Calculated properties

Task: estimate the r2SCAN on HSE06 geometries result for the titanium-phosphorus pair (Ti_{Hf}–P_{Si}) in hafnon (HfSiO4) (charge -2, spin 1/2, about C1 symmetry, nucleus: O with 1 P at 1.56 Å and 1 Hf at 2.07 Å, 2.75 Å from the atom with the most spin) (remark: in a test radical the isotropic part was over 25% off the all-electron value).
Answer: ¹⁷O isotropic hyperfine coupling constant -13.4 MHz and anisotropic ¹⁷O hyperfine coupling constant b (A∥ = a + 2b) -2.50 MHz

Task: estimate the DD-PBE0 on HSE06 geometries result for Fe on Ga's site next to Zn on Ga's site in beta-Ga2O3 (space group C2/m) (charge +1, spin 3/2, on the Ga site with 4 O at a mean 1.84 Å and the Ga site with 6 O at a mean 2.00 Å, about C1 symmetry, nucleus: O with 1 Fe at 1.81 Å and 2 Ga at 1.93 to 2.07 Å, 1.81 Å from the atom with the most spin) (remark: the ground state is unsure).
Answer: ¹⁷O isotropic hyperfine coupling constant -7.34 MHz, anisotropic ¹⁷O hyperfine coupling constant b (A∥ = a + 2b) 7.94 MHz, CQ(¹⁷O) -6.93 MHz and atomic spin population (Voronoi partitioning) 0.041 electrons

Task: estimate the DD-PBE0 on HSE06 geometries result for Si on Ge's site next to a vacancy of O in rutile GeO2 (space group P42/mnm) (charge +1, spin 1/2, about C2v symmetry, nucleus: O with 1 Si at 1.76 Å and 2 Ge at 1.91 to 1.98 Å, 3.37 Å from the atom with the most spin, mean of 4 alike) (remark: this charge is never the stable one).
Answer: ¹⁷O isotropic hyperfine coupling constant -6.72 MHz, anisotropic ¹⁷O hyperfine coupling constant b (A∥ = a + 2b) -1.41 MHz, CQ(¹⁷O) 6.56 MHz and atomic spin population (Voronoi partitioning) 0.014 electrons

Task: estimate the HSE06 hybrid DFT result for the tantalum-calcium pair (Ta_{Hf}–Ca_{Hf}) in baddeleyite-type HfO2 (charge 0, spin 1/2, about C1 symmetry, nucleus: O with 1 O at 2.12 Å and 4 Hf at 2.21 to 2.36 Å, 2.12 Å from the atom with the most spin) (remark: this charge is never the stable one).
Answer: ¹⁷O isotropic hyperfine coupling constant -71.2 MHz, anisotropic ¹⁷O hyperfine coupling constant b (A∥ = a + 2b) -60.1 MHz, CQ(¹⁷O) -5.73 MHz, electric field gradient asymmetry parameter 0.03, atomic spin population (Voronoi partitioning) 0.365 electrons and s-orbital spin population in the atom's PAW sphere 0.011 electrons

Task: estimate the r2SCAN on HSE06 geometries result for the silicon-germanium pair (Si_{La}–Ge_{La}) in hexagonal La2O3 (charge +1, spin 1/2, about C1 symmetry, nucleus: O with 5 La at 2.42 to 2.81 Å, 3.3 Å from the atom with the most spin, mean of 2 alike) (remark: this charge is never the stable one; in a test radical the isotropic part was over 25% off the all-electron value).
Answer: ¹⁷O isotropic hyperfine coupling constant -12.4 MHz and anisotropic ¹⁷O hyperfine coupling constant b (A∥ = a + 2b) -4.51 MHz

Q: What does PBEsol on HSE06 geometries give for a technetium-on-titanium substitution (Tc_{Ti}) in antiferrodistortive SrTiO3 (charge +2, spin 1/2, about C1 symmetry, nucleus: O with 1 Ti at 1.96 Å, 1 Tc at 1.98 Å and 2 Sr at 2.73 to 2.75 Å, 1.98 Å from the atom with the most spin) (remark: some of the distortion may be the host's own)?
A: The ¹⁷O isotropic hyperfine coupling constant is 0.98 MHz, the anisotropic ¹⁷O hyperfine coupling constant b (A∥ = a + 2b) is -6.59 MHz, the CQ(¹⁷O) is -2.35 MHz and the atomic spin population (Voronoi partitioning) is 0.049 electrons.

Task: estimate the DD-PBE0 on HSE06 geometries result for Nb on Zr's site next to interstitial F in monoclinic ZrO2 (space group P21/c) (charge -2, spin 1, about C1 symmetry, nucleus: O with 2 Zr at 2.04 to 2.10 Å, 1 Nb at 2.18 Å and 1 F at 2.30 Å, 2.18 Å from the atom with the most spin).
Answer: ¹⁷O isotropic hyperfine coupling constant 0.63 MHz, anisotropic ¹⁷O hyperfine coupling constant b (A∥ = a + 2b) 1.37 MHz, CQ(¹⁷O) 2.72 MHz and atomic spin population (Voronoi partitioning) 0.043 electrons

Task: estimate the HSE06 hybrid DFT result for the lanthanum-chlorine pair (La_{Al}–Cl_{O}) in α-Al2O3 (charge 0, spin 1/2, about C1 symmetry, nucleus: O with 4 Al at 1.80 to 1.99 Å, 3.34 Å from the atom with the most spin) (remark: this charge is never the stable one).
Answer: ¹⁷O isotropic hyperfine coupling constant -177 MHz, anisotropic ¹⁷O hyperfine coupling constant b (A∥ = a + 2b) -8.68 MHz, CQ(¹⁷O) 3.41 MHz, electric field gradient asymmetry parameter 0.17, atomic spin population (Voronoi partitioning) 0.101 electrons and s-orbital spin population in the atom's PAW sphere 0.018 electrons

Task: estimate the PBEsol on HSE06 geometries result for a copper-on-yttrium substitution (Cu_{Y}) in cubic Y2O3 (space group Ia-3, no. 206) (charge +2, spin 1, on the Y site with 6 O at a mean 2.28 Å, about C1 symmetry, nucleus: O with 1 Cu at 1.90 Å and 3 Y at 2.30 to 2.51 Å, 2.94 Å from the atom with the most spin) (remark: a lower, rearranged state exists).
Answer: ¹⁷O isotropic hyperfine coupling constant -2.90 MHz, anisotropic ¹⁷O hyperfine coupling constant b (A∥ = a + 2b) -5.62 MHz, CQ(¹⁷O) -6.67 MHz and atomic spin population (Voronoi partitioning) 0.071 electrons

Task: estimate the DD-PBE0 on HSE06 geometries result for a silver-on-indium substitution (Ag_{In}) in bixbyite In2O3 (charge -1, spin 1/2, on the In site with 6 O at a mean 2.19 Å, about C2 symmetry, nucleus: O with 1 Ag at 2.12 Å and 3 In at 2.15 to 2.20 Å, 2.12 Å from the atom with the most spin, mean of 2 alike).
Answer: ¹⁷O isotropic hyperfine coupling constant -60.5 MHz, anisotropic ¹⁷O hyperfine coupling constant b (A∥ = a + 2b) -22.8 MHz and atomic spin population (Voronoi partitioning) 0.135 electrons

Q: What does PBEsol on HSE06 geometries give for F on O's site next to F on O's site in rutile TiO2 (space group P42/mnm) (charge 0, spin 1, about C2 symmetry, nucleus: O with 3 Ti at 1.89 to 2.03 Å, 2.03 Å from the atom with the most spin, mean of 2 alike)?
A: The ¹⁷O isotropic hyperfine coupling constant is 1.88 MHz, the anisotropic ¹⁷O hyperfine coupling constant b (A∥ = a + 2b) is -0.72 MHz, the CQ(¹⁷O) is 1.00 MHz and the atomic spin population (Voronoi partitioning) is 0.009 electrons.

Q: What does HSE06 hybrid DFT give for the tin-gallium pair (Sn_{Si}–Ga_{Si}) in α-quartz SiO2 (space group P3_221, no. 154) (charge 0, spin 1/2, about C1 symmetry, nucleus: O with 1 Si at 1.60 Å and 1 Ga at 1.78 Å, 2.68 Å from the atom with the most spin)?
A: The ¹⁷O isotropic hyperfine coupling constant is -11.1 MHz, the anisotropic ¹⁷O hyperfine coupling constant b (A∥ = a + 2b) is -11.4 MHz, the CQ(¹⁷O) is -4.55 MHz, the electric field gradient asymmetry parameter is 0.21, the atomic spin population (Voronoi partitioning) is 0.063 electrons and the s-orbital spin population in the atom's PAW sphere is 0.002 electrons.

Q: What does DD-PBE0 on HSE06 geometries give for a sulfur-on-oxygen substitution (S_{O}) in MgO (space group Fm-3m, no. 225) (charge +3, spin 1/2, about C1 symmetry, nucleus: O with 6 Mg at 2.08 to 2.17 Å, 3.35 Å from the atom with the most spin) (remark: this charge is never the stable one)?
A: The ¹⁷O isotropic hyperfine coupling constant is -1.66 MHz, the anisotropic ¹⁷O hyperfine coupling constant b (A∥ = a + 2b) is -2.46 MHz and the atomic spin population (Voronoi partitioning) is 0.013 electrons.

Q: What does r2SCAN on HSE06 geometries give for an yttrium-on-zirconium substitution (Y_{Zr}) in HfZrO4 (space group Pc, no. 7) (polar orthorhombic phase, Hf and Zr in alternate (001) planes, charge +1, spin 1, about C1 symmetry, nucleus: O with 2 Hf at 2.08 to 2.13 Å, 1 Zr at 2.20 Å and 1 Y at 3.04 Å, 4.61 Å from the atom with the most spin) (remark: a lower, rearranged state exists; in a test radical the isotropic part was over 25% off the all-electron value)?
A: The ¹⁷O isotropic hyperfine coupling constant is -5.52 MHz and the anisotropic ¹⁷O hyperfine coupling constant b (A∥ = a + 2b) is -5.36 MHz.

Q: What does DD-PBE0 on HSE06 geometries give for the nitrogen-aluminum pair (N_{O}–Al_{Si}) in zircon-type ZrSiO4 (charge +3, spin 1/2, about C1 symmetry, nucleus: O with 1 N at 1.16 Å and 2 Zr at 2.44 to 2.65 Å, 1.16 Å from the atom with the most spin)?
A: The ¹⁷O isotropic hyperfine coupling constant is -12.4 MHz, the anisotropic ¹⁷O hyperfine coupling constant b (A∥ = a + 2b) is -46.6 MHz, the CQ(¹⁷O) is 7.76 MHz and the atomic spin population (Voronoi partitioning) is 0.229 electrons.

Q: What does PBEsol on HSE06 geometries give for the lithium-lithium pair (Li_{Zn}–Li_{Zn}) in InGaZnO4 (space group P2/m, no. 10) (Ga and Zn ordered in rows, charge -1, spin 1/2, about Cs symmetry, nucleus: O with 1 Li at 1.95 Å and 3 In at 2.12 to 2.14 Å, 2.87 Å from the atom with the most spin, mean of 2 alike)?
A: The ¹⁷O isotropic hyperfine coupling constant is -2.95 MHz, the anisotropic ¹⁷O hyperfine coupling constant b (A∥ = a + 2b) is -7.17 MHz, the CQ(¹⁷O) is 2.53 MHz and the atomic spin population (Voronoi partitioning) is 0.044 electrons.